Computed values

When Tl2PdClBr3 (Amm2, #38) is calculated with DFT (PBEsol), the volume is 32.0 Å³ per atom.
We ran r2SCAN+rVV10 on a neutral palladium vacancy (site 5 of 5) in MnPd14Ga (P4/mmm, #123) (32-atom cell, from the pure elements) (remark: doubtful: it includes the strain energy of another functional's geometry) and found that its formation energy is 1.49 eV.
When the (100) face of ScMnRuSi2 (I-4m2, #119) (7.7 Å film) is calculated with HSEsol, the work function is 4.39 eV.
We ran DFT (PBEsol) on AlSb (P42/mnm) and found that its hole mass (harmonic mean over directions) is 0.317 m_e. Experimentally, AlSb (F-43m) has a hole mass of 0.4 m_e.